PBE0-D3(BJ)//ωB97X-D3(BJ) gives the gas-phase dissociative ionization e⁻ + Hf(NMe2)3(SMe) → Hf(NMe2)2(SMe) + NMe2⁺ (rearranged) + 2 e⁻ (remark: not checked against measurements) a thermochemical threshold energy at 0 K of 9.94 eV.
B2GP-PLYP-D3(BJ)//ωB97X-D3(BJ) predicts that the gas-phase dissociative electron attachment e⁻ + Y(NMe2)2(OH) → Y(NMe2)(OH) + NMe2⁻ (remark: not checked against measurements) has a thermochemical threshold energy at 0 K of 3.06 eV.
B2GP-PLYP-D3(BJ)//ωB97X-D3(BJ) predicts that the gas-phase dissociative ionization e⁻ + S(NEtMe)2 → S(NEtMe)⁺ + NEtMe + 2 e⁻ (remark: not checked against measurements) has a thermochemical threshold energy at 0 K of 9.50 eV.
PBE0-D3(BJ)//ωB97X-D3(BJ) gives dissociative ionization of gaseous TaF$_{4}$(NiPr$_{2}$) into TaF$_{3}$(NiPr$_{2}$) + F⁺ + 2 e⁻ by electron impact (remark: not checked against measurements) a thermochemical threshold energy at 0 K of 23.29 eV.
r2SCAN-D4//ωB97X-D3(BJ) predicts that the gas-phase dissociative electron attachment e⁻ + Cr(C6H6)(CO)2 → Cr(CO)2⁻ + C6H6 (remark: not checked against measurements; a ground state's spin is unsure) has a thermochemical threshold energy at 0 K of 1.51 eV.
r2SCAN-D4//ωB97X-D3(BJ) predicts that the gas-phase electron-impact dissociative ionization e + Co(CF$_{3}$)(CO)$_{4}$ → Co(CO)$_{4}$⁺ + CF$_{3}$ + 2e (remark: not checked against measurements; a ground state's spin is unsure) has a thermochemical threshold energy at 0 K of 10.20 eV.
B2GP-PLYP-D3(BJ)//ωB97X-D3(BJ) gives the gas-phase ion-pair formation e⁻ + NbCl5(NCMe) → NbCl5⁻ + MeCN⁺ + e⁻ (NCMe: acetonitrile) (remark: not checked against measurements) a thermochemical threshold energy at 0 K of 9.81 eV.
PBE0-D3(BJ)//ωB97X-D3(BJ) gives the gas-phase ion-pair formation e⁻ + AlCl2(hmds) → AlCl2⁻ + hmds⁺ (rearranged) + e⁻ (hmds: bis(trimethylsilyl)amido) (remark: not checked against measurements) a thermochemical threshold energy at 0 K of 8.09 eV.